Simulation summary

Formula; Symmetry; Method; Js [T]
MgCoSn2V3(PO4)6; P1, No. 1; r2SCAN+U; 0.049